{"formula": "AgClInP", "sg": "P3m1", "case": "+4.5% biaxial strain in the (10-10) plane", "xc": "DFT-PBE", "wavenumber of the lowest-lying optical phonon at the Brillouin zone centre (negative if imaginary) [cm-1]": 37.72}
{"formula": "KLaHf2O6", "sg": "Fm-3m", "xc": "DFT (r2SCAN)", "volume [A^3/atom]": 14}
{"formula": "AlAsGa2Sb2", "sg": "Imm2", "case": "-2% biaxial strain in the (001) plane", "xc": "DFT (r2SCAN)", "largest Ga–ligand distance in the first coordination shell [Å]": 2.613, "out-of-plane strain ε_⊥ for the (001) orientation [%]": 1.796}
{"formula": "SSb2SeTe", "case": "nanosheet, +4.5% biaxial strain in its plane", "xc": "PBE+D3(BJ)", "remark": "without LO-TO splitting", "highest optical phonon frequency at Γ [cm-1]": 213}